First-principles data

Within optB88-vdW//rev-vdW-DF2, the reaction Co(acac)3(g) + 2 SiH3N(CH3)2(g) → CoSi2(s) + 2 HN(CH3)2(g) + 2 CH3CCH(g) + 3 CH2CO(g) + 3 CO(g) + 11/2 H2(g) (acac: acetylacetonate) (remark: this method missed its lab check, putting depositions too far uphill) is found to have a ΔEel for the reaction of 12.60 eV, a thermodynamic driving force as ΔG of reaction at 200 °C, each gas at 1 bar of 2.26 eV, a thermodynamic driving force as ΔG of reaction at 300 °C, each gas at 1 bar of 0.40 eV and a thermodynamic driving force as ΔG of reaction at 400 °C, each gas at 1 bar of -1.46 eV.

the reaction 3 MoO2Br2(g) + 5 Si2Cl6(g) + 15 H2(g) → Mo3Si(s) + 3 SiBr2(g) + 6 SiO(g) + 30 HCl(g) was studied in rev-vdW-DF2 (remark: this method missed its lab check, putting depositions too far uphill), where its ΔEel for the reaction equals 31.37 eV, its thermodynamic driving force as ΔG of reaction at 200 °C, each gas at 1 bar equals 18.97 eV, its thermodynamic driving force as ΔG of reaction at 300 °C, each gas at 1 bar equals 16.49 eV and its thermodynamic driving force as ΔG of reaction at 400 °C, each gas at 1 bar equals 14.04 eV.

Within optB88-vdW//rev-vdW-DF2, Mo(s) formation from Mo(CH₂CHCH₂)₄(g) and 24 N₂O(g) with 12 CO₂(g), 10 H₂(g) and 24 N₂(g) as by-products (remark: this method missed its lab check, putting depositions too far uphill) is found to have a ΔEel for the reaction of -56.71 eV, a thermodynamic driving force as ΔG of reaction at 200 °C, each gas at 1 bar of -73.57 eV, a thermodynamic driving force as ΔG of reaction at 300 °C, each gas at 1 bar of -76.50 eV and a thermodynamic driving force as ΔG of reaction at 400 °C, each gas at 1 bar of -79.48 eV.

Within r²SCAN+rVV10//rev-vdW-DF2, the reaction 5 TaCl5(g) + 25/3 NH3(g) → Ta5N6(s) + 7/6 N2(g) + 25 HCl(g) (remark: this method missed its lab check, putting depositions too far uphill) is found to have a ΔEel for the reaction of 13.99 eV, a thermodynamic driving force as ΔG of reaction at 200 °C, each gas at 1 bar of 4.24 eV, a thermodynamic driving force as ΔG of reaction at 300 °C, each gas at 1 bar of 2.73 eV and a thermodynamic driving force as ΔG of reaction at 400 °C, each gas at 1 bar of 1.19 eV.

Within r²SCAN+rVV10//rev-vdW-DF2, the reaction W(C6H6)2(g) + 2 SiH3N(CH3)2(g) → WSi2(s) + 2 CH3NCH2(g) + 6 C2H2(g) + 4 H2(g) (remark: this method missed its lab check, putting depositions too far uphill) is found to have a ΔEel for the reaction of 14.23 eV, a thermodynamic driving force as ΔG of reaction at 200 °C, each gas at 1 bar of 6.76 eV, a thermodynamic driving force as ΔG of reaction at 300 °C, each gas at 1 bar of 5.41 eV and a thermodynamic driving force as ΔG of reaction at 400 °C, each gas at 1 bar of 4.04 eV.

the reaction 7 Al(C2H5)3(g) + TiF4(g) → Al3Ti(s) + 4 Al(C2H5)2F(g) + 13 C2H4(g) + 13/2 H2(g) was studied in r²SCAN+rVV10//rev-vdW-DF2 (remark: this method missed its lab check, putting depositions too far uphill), where its ΔEel for the reaction equals 11.31 eV, its thermodynamic driving force as ΔG of reaction at 200 °C, each gas at 1 bar equals -0.09 eV, its thermodynamic driving force as ΔG of reaction at 300 °C, each gas at 1 bar equals -2.09 eV and its thermodynamic driving force as ΔG of reaction at 400 °C, each gas at 1 bar equals -4.08 eV.

Within r²SCAN+rVV10//rev-vdW-DF2, the reaction IrCp(CO)2(g) + 5/2 N2H4(g) → Ir(s) + 5 HCN(g) + 2 CO(g) + 5 H2(g) (remark: this method missed its lab check, putting depositions too far uphill) is found to have a ΔEel for the reaction of 7.32 eV, a thermodynamic driving force as ΔG of reaction at 200 °C, each gas at 1 bar of 0.07 eV, a thermodynamic driving force as ΔG of reaction at 300 °C, each gas at 1 bar of -1.12 eV and a thermodynamic driving force as ΔG of reaction at 400 °C, each gas at 1 bar of -2.33 eV.

Within rev-vdW-DF2, the reaction Ru(PhEt)(chd)(g) → Ru(s) + PhEt(g) + C6H6(g) + H2(g) (PhEt: ethylbenzene, chd: 1,3-cyclohexadiene) (remark: this method missed its lab check, putting depositions too far uphill) is found to have a ΔEel for the reaction of -0.99 eV, a thermodynamic driving force as ΔG of reaction at 200 °C, each gas at 1 bar of -2.66 eV, a thermodynamic driving force as ΔG of reaction at 300 °C, each gas at 1 bar of -2.96 eV and a thermodynamic driving force as ΔG of reaction at 400 °C, each gas at 1 bar of -3.27 eV.

Within rev-vdW-DF2, the reaction Ru(tmm)(CO)3(g) + 6 Al(C2H5)3(g) → RuAl6(s) + CH3C(CH2)CH3(g) + 10 C2H4(g) + 8 C2H6(g) + 3 CO(g) (tmm: trimethylenemethane) (remark: this method missed its lab check, putting depositions too far uphill) is found to have a ΔEel for the reaction of 1.87 eV, a thermodynamic driving force as ΔG of reaction at 200 °C, each gas at 1 bar of -7.87 eV, a thermodynamic driving force as ΔG of reaction at 300 °C, each gas at 1 bar of -9.76 eV and a thermodynamic driving force as ΔG of reaction at 400 °C, each gas at 1 bar of -11.60 eV.

the reaction Ru(C6H6)(tmm)(g) → Ru(s) + 7 C(s) + 3 CH4(g) (tmm: trimethylenemethane) was studied in RPBE//rev-vdW-DF2 (remark: this method missed its lab check, putting depositions too far uphill), where its ΔEel for the reaction equals -4.43 eV, its thermodynamic driving force as ΔG of reaction at 200 °C, each gas at 1 bar equals -5.63 eV, its thermodynamic driving force as ΔG of reaction at 300 °C, each gas at 1 bar equals -5.85 eV and its thermodynamic driving force as ΔG of reaction at 400 °C, each gas at 1 bar equals -6.06 eV.

the reaction 7 Al3Ti(s) + Ti(N(CH3)2)4(g) → 4 AlN(s) + 8 TiC(s) + 17 Al(s) + 12 H2(g) was studied in RPBE//rev-vdW-DF2 (remark: this method missed its lab check, putting depositions too far uphill), where its ΔEel for the reaction equals -5.78 eV, its thermodynamic driving force as ΔG of reaction at 200 °C, each gas at 1 bar equals -14.21 eV, its thermodynamic driving force as ΔG of reaction at 300 °C, each gas at 1 bar equals -15.40 eV and its thermodynamic driving force as ΔG of reaction at 400 °C, each gas at 1 bar equals -16.62 eV.

Within RPBE//rev-vdW-DF2, the reaction Ti(CH3CH(CH3)O)4(g) + 4 SiHCl3(g) → TiSi2(s) + 2 SiCl4(g) + 4 CH3C(CH3)O(g) + 2 H2(g) + 4 HCl(g) (remark: this method missed its lab check, putting depositions too far uphill) is found to have a ΔEel for the reaction of 7.45 eV, a thermodynamic driving force as ΔG of reaction at 200 °C, each gas at 1 bar of 1.93 eV, a thermodynamic driving force as ΔG of reaction at 300 °C, each gas at 1 bar of 0.93 eV and a thermodynamic driving force as ΔG of reaction at 400 °C, each gas at 1 bar of -0.06 eV.